DFT results

| compound | system | theory | electron affinity [eV] |
|---|---|---|---|
| calcium silver gold arsenide Ca2AgAuAs2 | (11-20) slab, ~9 Å thick, outermost Ag replaced by Li | DFT (r2SCAN) | 3.08 |